{"compound": "α-cristobalite SiO2(101) surface with 4.9 single silanol groups/nm²", "system": "reaction O-AlMe2* + MeOH → O-AlMe(OMe)* + CH4 (co-reactant's ligand exchange; following O-H* + AlMe3 → O-AlMe2* + CH4; the grafted Al is bonded to one O and one OH of the surface), A_cell = 1.63 nm²", "method": "r2SCAN+rVV10", "lower bound on the magnitude of the unstable-mode frequency at the transition state [cm⁻¹]": 1140}
{"compound": "In-Ga-O in the amorphous phase (In:Ga at. ratio 3:1)", "system": "In atom (bonded to 5 O; 3.08 Å from the defect) at interstitial H (charge -1; as a hydroxyl; nearest metals In at 2.5 Å, Ga at 2.7 Å, In at 2.8 Å, In at 2.8 Å and In at 3.1 Å)", "method": "LAK on r2SCAN geometries", "remark": "such values missed their lab check, which had only other elements; a learned potential made the glass; metals trap two of the electrons, and in HSE06 such forms are almost never as stable as charge +1; the sign means little, as η is near 1", "quadrupole coupling constant C_Q of ¹¹⁵In [MHz]": 168}